Al(CH₃CH(CH₂)CH₃)2(Cp)(a) → Al(CH₃CH(CH₂)CH₃)2(a) + Cp(a) on aluminum-terminated Ni₂Al₃(101̄1) was studied in rev-vdW-DF2, where its transition-state Al–C bond length for the bond being broken equals 2.66 angstrom, its imaginary frequency of the transition state (magnitude, rigid slab) equals 60 cm^-1, its Bader charge on the adsorbate in the transition state (net) equals -1.84 e and its ZPVE correction to the forward barrier height equals 0.02 eV.